Simulation summary

1. Na2O (disodium oxide) in Pn-3m: PET-OMat-S (machine-learned potential) (remark: without LO-TO splitting) top optical phonon 419 cm-1